{"formula": "LaNbO4", "sg": "P2/c", "xc": "r²SCAN+D3(BJ)-ATM", "static permittivity": 17.4, "experiment": "LaNbO4 (C2/c): static permittivity 19.3 (microwave dielectric ceramic)"}
{"formula": "HgP2", "sg": "Pna21, orthorhombic", "xc": "r2SCAN meta-GGA", "static permittivity": 15.5}
{"formula": "Ga2ZnS2Te2", "sg": "C2, monoclinic", "xc": "r2SCAN meta-GGA", "static permittivity": 10.5}
{"formula": "tetrarooseveltite (bismuth orthoarsenate)", "case": "(110) biaxial strain, ε = -1.5%", "xc": "r²SCAN+D3(BJ)-ATM", "static permittivity": 28.4}
{"formula": "RbLiTiF6", "sg": "P312", "xc": "DFT (PBEsol)", "static permittivity": 6.4}
{"formula": "Cs2K3NaH4Cl2", "sg": "C2", "xc": "r²SCAN+D4", "static permittivity": 5.5}
{"formula": "AlGa4P5", "sg": "R3m, rhombohedral", "xc": "DFT (PBEsol)", "static permittivity": 12.2}
{"formula": "potassium azide", "sg": "R-3m, rhombohedral", "case": "applied [1-100]–[11-20] shear of +4.5%", "xc": "DFT (PBEsol)", "static permittivity": 4.6, "experiment": "unstrained KN3 (I4/mcm): static permittivity 6.9"}
{"formula": "CaGeIn4O8", "sg": "R3m, rhombohedral", "xc": "DFT (PBEsol)", "static permittivity": 14.9}
{"formula": "Mg2Zn2TeS3", "sg": "Cm", "xc": "DFT (PBEsol)", "remark": "doubtful", "static permittivity": 8.7}
{"formula": "Al2Ag2SeS3", "sg": "C2, monoclinic", "xc": "DFT (PBEsol)", "static permittivity": 8.7}
{"formula": "Y2SiGeO7", "sg": "P21/m, monoclinic", "xc": "r²SCAN+D3(BJ)-ATM", "static permittivity": 9.5}
{"formula": "BiYNa2Te3Se", "sg": "Pm, monoclinic", "case": "(010) biaxial strain, ε = -2%", "xc": "r2SCAN meta-GGA", "static permittivity": 21.7}
{"formula": "PdRb2AsP", "sg": "P21/m, monoclinic", "case": "(001) biaxial strain, ε = +2.4%", "xc": "DFT (PBEsol)", "remark": "doubtful", "static permittivity": 13.3}
{"formula": "Rb2TeO2F4", "sg": "I4/m, tetragonal", "xc": "r2SCAN meta-GGA", "static permittivity": 4.9}
{"formula": "MgPtO3", "sg": "R3c", "xc": "r²SCAN+D3(BJ)", "static permittivity": 11.2}
{"formula": "K2MgH3F", "sg": "Immm", "case": "at 1.5 GPa", "xc": "r²SCAN+D4", "static permittivity": 6.3}
{"formula": "GaB4As3PSb", "sg": "P1, triclinic", "xc": "r2SCAN meta-GGA", "static permittivity": 10.9}
{"formula": "Al4GaP5", "sg": "Imm2, orthorhombic", "xc": "DFT (PBEsol)", "static permittivity": 10.9}
{"formula": "LiNbO3-type MgTiO3", "sg": "R3c", "case": "+2% biaxial strain in the (10-10) plane", "xc": "r2SCAN meta-GGA", "static permittivity": 21.5, "experiment": "unstrained MgTiO3 (R-3): static permittivity 16 (ceramic, at 1 MHz)"}
{"formula": "GeTiO4", "sg": "Cc, monoclinic", "xc": "r²SCAN+D3(BJ)", "static permittivity": 5.6}
{"formula": "Sr3SSe2", "sg": "P-3m1, trigonal", "xc": "r2SCAN meta-GGA", "static permittivity": 10.5}
{"formula": "Li2PdO3", "sg": "C2/m", "xc": "DFT (PBEsol)", "static permittivity": 18.4}
{"formula": "SnTi2PbO6", "sg": "Amm2, orthorhombic", "case": "(001) biaxial strain, ε = +2.4%", "xc": "r2SCAN meta-GGA", "static permittivity": 49.5}